Within rev-vdW-DF2, the band of the O-H stretch of hydrogen-bonded OH bonded to Si and Ta (one mode per cell) at the reacting site before the step Ta-O-H* + HfCl4 → Ta-O-HfCl3* + HCl (earlier: TaCl5 binds at O-H and loses Cl as HCl, then H2O replaces the grafted group's Cl with OH, releasing HCl (four times)) on (101)-oriented alpha-cristobalite SiO2 with 4.9 Q3 Si-OH surface sites per nm² (slab model with a cell area of 1.6 nm²) is found to have a d_avg of the bonds involved in the stretching mode of 0.981 Å.

The band of the Mo-Cl stretch of Cl bonded to Mo (one mode per cell) at the reacting site after the step Si-H* + MoOCl4 → Si-MoOCl3* + HCl on H-passivated Si(100)-2×1 surface made up of H–Si–Si–H dimers (slab model with a cell area of 1.2 nm²) was studied in PBEsol (remark: the product may have lower forms), where its d_avg of the bonds involved in the stretching mode equals 2.273 Å.

Within HSE06-D3(BJ), the band of the Si-O stretch of OH bonded to Si (3 modes per cell) at the reacting site before the step O-H* + HfCl4 → O-HfCl3* + HCl on β-Si3N4(0001) functionalized with OH at 6.0/nm² and NH at 6.0/nm² (slab model with a cell area of 1.5 nm²) is found to have a d_avg of the bonds involved in the stretching mode of 1.629 Å.